formula, system, theory, remark, ionization energy [eV]
W2S3Te, 2D sheet, HISS, doubtful, 6.43